Simulation summary

compound; space group; case; functional; remark; result
CaBaGe; Pnma; (1 0 0) slab, slab thickness = 4.2 Å; PBEsol; -; electron affinity 2.1 eV
Ga₇P₄As₃; Cm; S at the As position (S_As) (site 2 of 3), 1 in every 9 substituted; r2SCAN; -; "calculated width of the largest electronic gap close to E_F 1.144 eV; calculated electronic gap between occupied and empty levels 0.000 eV"
TiW7; Im-3m; Hf substituting for Ti, 1 in 4; vdW-DF-cx; -; density of states N(E) averaged over approximately E_F ± 0.4 eV 0.447 states/eV per atom
Zn₄Cd₂MgS₇; Cm; neutral vacancy on the Cd sublattice (V_Cd) (site 1 of 2), 28-atom host supercell, chemical potentials taken from the elemental phases; HSE06; doubtful: it includes the strain energy of another functional's geometry; formation energy 5.0 eV
Zr2SeS; Imma; -; HSE06; -; density of states N(E) averaged over approximately E_F ± 0.4 eV 0.430 states/eV per atom
ZrAu2Al; P63/mmc; (10-10) surface, 3.8 Å film; r2SCAN; -; density of states N(E) averaged over approximately E_F ± 0.2 eV 1.101 states/eV per atom
Ni₂Co₃Fe; P3m1; (112̄0) slab, slab thickness = 4.9 Å; PBEsol; -; "⟨d_NN⟩ 2.360 Å; slab thickness between the outermost nuclei 3.754 Å; shortest nearest-neighbor distance 2.341 Å"
RuCaP; -; (100)-oriented slab, ≈12-Å-thick layer with the outermost Ca substituted by Sr, indices in the ordered crystal's lattice basis; PBEsol; -; "⟨d_NN⟩ 2.530 Å; thickness between the outermost atoms 11.06 Å; separation between a replacement atom and the closest atom in the rest of the thin film 3.003 Å"
CdBa₂Sb₂; Cmc2₁; (1 0 0) slab, slab thickness = 9.7 Å; HSE06; -; "⟨d_NN⟩ 3.068 Å; slab thickness between the outermost nuclei 7.861 Å; shortest nearest-neighbor distance 2.814 Å"
FeAs; -; (001)-oriented slab, thickness ≈ 9 Å, Bi substituted for the outermost As; PBEsol; -; net magnetization 0.7 μ_B/atom
Zr₂HfS₂Te₄; Cm; -; MACE-MPA-0 (machine-learned potential); doubtful: it includes the strain energy of another functional's geometry; ΔE_f -1.1 eV per atom
AlAu₃Pd₄; I4/mmm; (1 0 0) slab, slab thickness = 10.2 Å; WC; doubtful: it includes the strain energy of another functional's geometry; E_surf 1.7 J/m2